Calculated properties

compound & symmetry & functional & remark & result \\
\hline
film of Hf3Te2(001) on Ag2F(10-10) & - & r2SCAN+rVV10 & - & separation work 0.652 J m⁻²; shortest interatomic distance across the interface 2.79 Å; work function of Hf3Te2 minus that of Ag2F -0.887 eV \\
film of WC(10-10) on Y2SiO5(10-1) & - & r2SCAN+rVV10 & this method failed a lab check: work of separation & separation work 0.938 J m⁻² \\
BN/SnS van der Waals heterostructure & - & HSE06 with r2SCAN's spin-orbit shift & - & calculated band gap of SnS 2.13 eV; calculated band gap of BN 5.65 eV \\
Ge(110)/trigonal Si3N4(10-10) stack & - & r2SCAN+rVV10 with HSE06 band edges & - & VBO (Ge − Si3N4) 2.00 eV; CBO (Ge − Si3N4) -3.47 eV \\
film of MoO3(100) on Ar(110) & - & r2SCAN+rVV10 & - & separation work 0.112 J m⁻²; shortest interatomic distance across the interface 3.16 Å; interfacial dipole 0.126 eV \\
rhombohedral Hf5Sc3N8 & R-3m & r²SCAN & - & shear elastic modulus 187 GPa; Young's modulus 451 GPa \\
Ga2AsP(001) [zincblende (100)]/SrMoO4(001) stack & - & r2SCAN+rVV10 with HSE06 band edges & - & VBO (Ga2AsP − SrMoO4) 4.34 eV; CBO (Ga2AsP − SrMoO4) 0.915 eV \\
hexagonal La(0001)/AgInTe2(001) interface & - & r2SCAN+rVV10 with HSE06 band edges & this method failed a lab check: a barrier's change between two metals on one substrate & Schottky barrier Φn 0.115 eV; Schottky barrier Φp 0.682 eV \\
film of RbNdS2(0001) on HfS2(0001) & - & r2SCAN+rVV10 & - & separation work 0.301 J m⁻²; shortest interatomic distance across the interface 3.24 Å; interfacial dipole -3.04 eV \\
Pnna GeAsSe(001) on C2/c BiVO4(010), fit 2 & - & r2SCAN+rVV10 with HSE06 band edges & - & VBO (GeAsSe − BiVO4) 1.43 eV; CBO (GeAsSe − BiVO4) 0.572 eV \\
film of GaSb(110) on Y2Ti2O7(110) & - & r2SCAN+rVV10 & - & separation work 0.420 J m⁻²; shortest interatomic distance across the interface 1.90 Å; interfacial dipole 1.39 eV \\
film of As2O5(101) on SiO2(101) (P4_12_12) & - & r2SCAN+rVV10 & - & shortest interatomic distance across the interface 1.69 Å; interfacial dipole 0.688 eV \\
stannite HgCu2SiTe4(001) surface & I-42m & r2SCAN+rVV10 & may be polar & E_surf 0.92 J m⁻² \\
Co2Si(001)/Fe2O3(01-12) interface & - & r2SCAN+rVV10 with HSE06 band edges & this method failed a lab check: a barrier's change between two metals on one substrate & Schottky barrier Φn 1.13 eV; Schottky barrier Φp 2.32 eV \\
AuI(001)/InP(110) stack, fit 2 & - & r2SCAN+rVV10 with HSE06 band edges & - & VBO (AuI − InP) 0.335 eV; CBO (AuI − InP) 1.05 eV \\
P63/mmc MoSe2(0001) on R-3m AgScO2(0001) & - & r2SCAN+rVV10 & - & separation work 0.955 J m⁻²; shortest interatomic distance across the interface 2.47 Å; interfacial dipole 0.323 eV \\
Ag4SiO4(110)/Ag2SiO3(010) stack & - & r2SCAN+rVV10 with HSE06 band edges & - & VBO (Ag4SiO4 − Ag2SiO3) 0.430 eV; CBO (Ag4SiO4 − Ag2SiO3) 0.209 eV \\
AlInAs2(001) [zincblende (100)]/GaAs(100) stack, fit 2 & - & r2SCAN+rVV10 with HSE06 band edges & - & VBO (AlInAs2 − GaAs) -0.194 eV; CBO (AlInAs2 − GaAs) -0.101 eV \\
P-3m1 Rb2PtC2(11-20) on Fd-3m Ge(111) & - & r2SCAN+rVV10 with HSE06 band edges & - & VBO (Rb2PtC2 − Ge) -0.527 eV; CBO (Rb2PtC2 − Ge) 0.289 eV \\
film of MnTe(0001) on ZnTe(111)B & - & r2SCAN+rVV10 & - & separation work 0.281 J m⁻²; shortest interatomic distance across the interface 2.66 Å; interfacial dipole -1.23 eV \\
InGaP2(001) [zincblende (100)]/SrSnO3(010) stack, fit 3 & - & r2SCAN+rVV10 with HSE06 band edges & - & VBO (InGaP2 − SrSnO3) 1.41 eV; CBO (InGaP2 − SrSnO3) -0.384 eV \\
Ni2Si on a CdZnTe2(110) substrate & - & r2SCAN with HSE06 band edges & this method failed a lab check: a barrier's change between two contacts on one III–V crystal; this method failed a lab check: a barrier's change between two nitrides or other such compounds on Si or Ge & Schottky barrier Φn 0.549 eV; Schottky barrier Φp 0.928 eV \\
Fm-3m Cu(111) on R-3m Ba3Nb2O8(0001) & - & r2SCAN+rVV10 & - & shortest interatomic distance across the interface 1.96 Å; interfacial dipole 2.13 eV \\
film of Sb2Te(0001) on CeO2(111) & - & r2SCAN+rVV10 & this method failed a lab check: work of separation & separation work 0.326 J m⁻² \\
B20 cobalt monosilicide & - & r²SCAN & - & shear elastic modulus 132 GPa; Young's modulus 337 GPa \\
In2Se3-tet/GeS van der Waals heterostructure & - & r2SCAN+rVV10 with HSE06 band edges & - & CBO (In2Se3-tet − GeS) -0.894 eV \\
Fm-3m NbN(100) on Amm2 KNbO3(010) & - & r2SCAN+rVV10 with HSE06 band edges & this method failed a lab check: a barrier's change between two metals on one substrate & Schottky barrier Φn -0.205 eV; Schottky barrier Φp 3.50 eV \\
Sc6SeO12 & R-3 & G0W0@r2SCAN & - & calculated G₀W₀ quasiparticle band gap 5.05 eV \\
Cr3Si on an AlGaSb2(110) substrate & - & r2SCAN with HSE06 band edges & this method failed a lab check: a barrier's change between two contacts on one III–V crystal; this method failed a lab check: a barrier's change between two nitrides or other such compounds on Si or Ge & Schottky barrier Φn 0.328 eV; Schottky barrier Φp 0.520 eV \\
ZnTe(110)/NdN(100) stack & - & r2SCAN+rVV10 with HSE06 band edges & 4f levels left out & VBO (ZnTe − NdN) 0.119 eV; CBO (ZnTe − NdN) 1.66 eV \\
film of GaAs(110) on BaSnO3(110) & - & r2SCAN+rVV10 & - & separation work 1.42 J m⁻²; shortest interatomic distance across the interface 1.93 Å; interfacial dipole 0.837 eV \\
Be(0001)/cubic SrZrO3(100) interface & - & r2SCAN+rVV10 with HSE06 band edges & this method failed a lab check: a barrier's change between two metals on one substrate & Schottky barrier Φn 1.46 eV; Schottky barrier Φp 3.39 eV \\